Calculated properties

HSE run on wurtzite AlN (space group P6_3mc), Zn_Al-Be_Al, charge +1, spin 3/2, about Cs symmetry, nucleus: N with 1 Be at 1.77 Å, 2 Al at 1.92 Å and 1 Zn at 2.17 Å, 3.11 Å from the atom with the most spin (remark: a lower, rearranged state exists; a state with opposed spins is lower; the ground state is unsure) finished: ¹⁴N HFC principal value A_ii (lowest in magnitude) = -3.47 MHz, ¹⁴N HFC principal value A_ii (second largest in magnitude) = -4.80 MHz, ¹⁴N HFC tensor principal value of greatest magnitude = 25.0 MHz, core contribution to A_iso(¹⁴N) = -10.3 MHz